Within DFT (PBEsol), Mg2ZnCd3Se2Te4 [C2] (remark: doubtful) is found to have an average high-frequency dielectric constant of 7.394 and an isotropically averaged refractive index n(λ → ∞) of 2.719.

Within r2SCAN meta-GGA, Na2Be2SbAs [P-6m2] (1 + 1 superlattice) is found to have an average high-frequency dielectric constant of 7.892 and an isotropically averaged refractive index n(λ → ∞) of 2.809.

MgCu2SiTe4 [No. 121] was studied in DFT (PBEsol) (remark: doubtful), where its average high-frequency dielectric constant equals 11.40 and its isotropically averaged refractive index n(λ → ∞) equals 3.376.

Pb2CdS2Se [No. 8] ((001) in-plane biaxial strain of +2%) was studied in DFT (PBEsol) (remark: doubtful), where its average high-frequency dielectric constant equals 13.87 and its isotropically averaged refractive index n(λ → ∞) equals 3.724.

Within DFT (PBEsol), NaLi2I3Br6 [No. 12] (remark: doubtful) is found to have an average high-frequency dielectric constant of 4.857 and an isotropically averaged refractive index n(λ → ∞) of 2.204.

In2SeBr4 [No. 139] was studied in DFT-LDA (remark: doubtful), where its average high-frequency dielectric constant equals 6.837 and its isotropically averaged refractive index n(λ → ∞) equals 2.615.

FrLiHgSe2 [I-4m2] was studied in DFT (PBEsol) (remark: doubtful), where its average high-frequency dielectric constant equals 6.997 and its isotropically averaged refractive index n(λ → ∞) equals 2.645.

BeHgZn2S4 [R3m] was studied in DFT (PBEsol) (remark: doubtful), where its average high-frequency dielectric constant equals 6.821 and its isotropically averaged refractive index n(λ → ∞) equals 2.612.